derived from AMSET without the carriers' screening of phonons (r2SCAN's bands fitted to HSE06's, with spin-orbit coupling), and from the phonons' Boltzmann equation (r2SCAN+rVV10) gives Ga<sub>2</sub>Te<sub>2</sub>Se [Cc] a figure of merit zT at 600 K and optimal hole doping, with κ<sub>l</sub> scaled from its 300 K value of 0.251. derived from AMSET without the carriers' screening of phonons (r2SCAN's bands fitted to HSE06's, with spin-orbit coupling), and from the phonons' Boltzmann equation (r2SCAN) gives Ag<sub>2</sub>Ga<sub>2</sub>TeSe<sub>3</sub> [C2] a figure of merit zT at 600 K and optimal hole doping, with κ<sub>l</sub> scaled from its 300 K value of 0.75. derived from AMSET without the carriers' screening of phonons (r2SCAN's bands fitted to HSE06's, with spin-orbit coupling), and from the phonons' Boltzmann equation (r2SCAN+rVV10) predicts that ZnIn<sub>2</sub>S<sub>4</sub> [R3m] has a figure of merit zT at 600 K and optimal hole doping, with κ<sub>l</sub> scaled from its 300 K value of 0.241. derived from AMSET without the carriers' screening of phonons (r2SCAN's bands fitted to HSE06's, with spin-orbit coupling), and from the phonons' Boltzmann equation (r2SCAN+rVV10) predicts that HgZnS2 [R3m] has a figure of merit zT at 600 K and optimal hole doping, with κ<sub>l</sub> scaled from its 300 K value of 0.558. derived from AMSET without the carriers' screening of phonons (r2SCAN's bands fitted to HSE06's, with spin-orbit coupling), and from the phonons' Boltzmann equation (r2SCAN+rVV10) gives ZnSc<sub>2</sub>O<sub>4</sub> spinel a figure of merit zT at 600 K and optimal hole doping, with κ<sub>l</sub> scaled from its 300 K value of 0.050. derived from AMSET without the carriers' screening of phonons (r2SCAN's bands fitted to HSE06's, with spin-orbit coupling), and from the phonons' Boltzmann equation (r2SCAN+rVV10) predicts that spinel ZnSc<sub>2</sub>S<sub>4</sub> has a figure of merit zT at 600 K and optimal hole doping, with κ<sub>l</sub> scaled from its 300 K value of 0.12. derived from AMSET without the carriers' screening of phonons (r2SCAN's bands fitted to HSE06's, with spin-orbit coupling), and from the phonons' Boltzmann equation (r2SCAN+rVV10) predicts that Cu<sub>2</sub>GaAlTe<sub>4</sub> [I-4] has a figure of merit zT at 600 K and optimal hole doping, with κ<sub>l</sub> scaled from its 300 K value of 0.242. derived from AMSET without the carriers' screening of phonons (r2SCAN's bands fitted to HSE06's, with spin-orbit coupling), and from the phonons' Boltzmann equation (r2SCAN) predicts that Ba<sub>2</sub>InO<sub>3</sub>Cl [P4/nmm] (temperature: 300) has a figure of merit zT at 600 K and optimal hole doping, with κ<sub>l</sub> scaled from its 300 K value of 0.088. derived from AMSET without the carriers' screening of phonons (r2SCAN's bands fitted to HSE06's, with spin-orbit coupling), and from the phonons' Boltzmann equation (r2SCAN+rVV10) predicts that ordered Cd<sub>0.2</sub>Zn<sub>0.8</sub>Te [P3m1] has a figure of merit zT at 600 K and optimal hole doping, with κ<sub>l</sub> scaled from its 300 K value of 0.062. derived from AMSET without the carriers' screening of phonons (r2SCAN's bands fitted to HSE06's, with spin-orbit coupling), and from the phonons' Boltzmann equation (r2SCAN) gives ScNbNi<sub>2</sub>Pb<sub>2</sub> [R3m] a figure of merit zT at 600 K and optimal hole doping, with κ<sub>l</sub> scaled from its 300 K value of 0.456. derived from AMSET without the carriers' screening of phonons (r2SCAN's bands fitted to HSE06's, with spin-orbit coupling), and from the phonons' Boltzmann equation (r2SCAN) gives stannite CuZn2GaSe4 [I-42m] a figure of merit zT at 600 K and optimal hole doping, with κ<sub>l</sub> scaled from its 300 K value of 0.181. derived from AMSET without the carriers' screening of phonons (r2SCAN's bands fitted to HSE06's, with spin-orbit coupling), and from the phonons' Boltzmann equation (r2SCAN) gives AgZn<sub>2</sub>GaO<sub>4</sub> [I-42m] a figure of merit zT at 600 K and optimal hole doping, with κ<sub>l</sub> scaled from its 300 K value of 0.11.